Calculated properties

According to GFN1-xTB (tight binding), WZrS2Se2 [P3m1] (+1.6% biaxial strain in the (0001) plane, other dimensions held) (remark: doubtful: it relaxed to a cell whose proportions differ from the given one's by over 8%) has an E_strain of 5.793 meV/atom and a half-trace of the in-plane stress tensor (compression negative) of 2.792 GPa.
At the PBEsol level, InAlS3 [R3c] (-1.5% uniaxial strain along [0001]) shows an E_strain of 1.542 meV/atom and a longitudinal stress in uniaxial tension (+) or compression (−) of -1.701 GPa.
At the rigid-ion Morse (force field) level, CaZrGeO5 [C2/c, monoclinic] (ε_biax = +1.6% in the (001) plane) shows an E_strain of 4.672 meV/atom and a half-trace of the in-plane stress tensor (compression negative) of 3.355 GPa.
According to PET-MAD-S 1.6 (machine-learned potential), GaAl3N4 [P3m1] (-1.2% uniaxial strain along [0001]) has an E_strain of 1.538 meV/atom and a longitudinal stress in uniaxial tension (+) or compression (−) of -3.862 GPa.
According to r2SCAN+D3(BJ)-ATM, ZnCd2C3N6 [C2/m, monoclinic] (ε_biax = +1% in the (010) plane) has an E_strain of 1.766 meV/atom and a half-trace of the in-plane stress tensor (compression negative) of 2.306 GPa.
At the PET-MAD-S 1.6 (machine-learned potential) level, In2GaAs2Sb [P-3m1, trigonal] ([0001], [1-100] shear strain component = +1.12%) shows an E_strain of 0.312 meV/atom and a shear stress of 0.404 GPa.
At the PBEsol+D3(BJ) level, 6H-SiC [P63mc] (+1% biaxial strain in the (10-10) plane) shows an E_strain of 3.424 meV/atom and a half-trace of the in-plane stress tensor (compression negative) of 5.441 GPa.
According to r2SCAN, germanium carbide [P-6m2, hexagonal] (ε_biax = -1% in the (0001) plane) has an E_strain of 3.975 meV/atom and a half-trace of the in-plane stress tensor (compression negative) of -5.100 GPa.
At the MACE-MPA-0+D3(BJ) (machine-learned potential) level, Co4P4SeS3 [R3, rhombohedral] (ε_biax = +1.2% in the (10-10) plane) shows an E_strain of 4.010 meV/atom and a half-trace of the in-plane stress tensor (compression negative) of 3.899 GPa.
At the r2SCAN level, RhAl3S6 [R-3] (-0.8% uniaxial strain along [0001]) shows an E_strain of 0.387 meV/atom and a longitudinal stress in uniaxial tension (+) or compression (−) of -0.877 GPa.
According to SevenNet-l3i5 (machine-learned potential), Mo2Si3C5 [R3m] (-1.5% uniaxial strain along [0001]) has an E_strain of 2.848 meV/atom and a longitudinal stress in uniaxial tension (+) or compression (−) of -5.369 GPa.
According to MS-PBEl, zinc-blende ZnS [F-43m] (-0.5% biaxial strain in the (111) plane) (remark: doubtful: the pseudopotential, basis or grid may have caused an error) has an E_strain of 0.578 meV/atom and a half-trace of the in-plane stress tensor (compression negative) of -0.840 GPa.